Task: estimate the r2SCAN+rVV10 result for trigonal WMoTe3Se (P3m1) (temp. 600 K).
Answer: 100 × F_cubic/F_harmonic at classical thermal displacements 19, four-phonon percentage of the total scattering rate of heat-carrying phonons 5 and percentage of lattice thermal conductivity from wave-like tunnelling 1

Task: estimate the r2SCAN+rVV10 result for monoclinic Ca6TeSe5 (C2/m) (temp. 600 K).
Answer: 100 × F_cubic/F_harmonic at classical thermal displacements 26 and four-phonon percentage of the total scattering rate of heat-carrying phonons 14